Crystal  Symmetry  Case  Method  Remark  Calculated band gap [eV]  expt.
YIn2Ga2N5  Imm2  on the lattice of ScIn2Ga2N5  B1WC  -  1.63  -
Hf1 O8 Ti1 Zr2  #111  -  GW (G0W0 from r2SCAN)  -  5.39  -
CV2  P-3m1  +3% uniaxial strain along [0001], other dimensions held  HSE12  -  0.00  unstrained VC0.5 (alloy, orthorhombic, Pbcn): band gap 0 eV (a metal, no gap)
F2 Fe1 O2 Sr2  #139  -3.6% strain along [110], no Poisson relaxation  HSE06 hybrid DFT  doubtful  1.65  -